DFT results

With rev-vdW-DF2//r2SCAN+rVV10, we obtain for the reaction MgCl2* + CO(g) → MgCl2(CO)* at a top Mg atom (originally bonded to 5 O) on (100)-oriented MgO with a clean surface (1.41 nm² supercell) (remark: not checked against measurements; a state may be metastable) an energy of reaction for ligand uptake of 0.16 eV.
Calculations on the reaction Al(C2H5)2* + F* + C2H6(g) → Al(C2H5)3* + HF(g) at a top Al atom (originally bonded to 2 O and 2 F) on amorphous Al2O3 with 7.2 F per nm² (1.11 nm² cell) with ωB97M-V//r2SCAN+rVV10 (remark: not checked against measurements; a state may be metastable; one patch of a glass that a learned potential made; the surface is metastable, as it has a lower form) yield an energy of reaction for ligand uptake of 3.40 eV.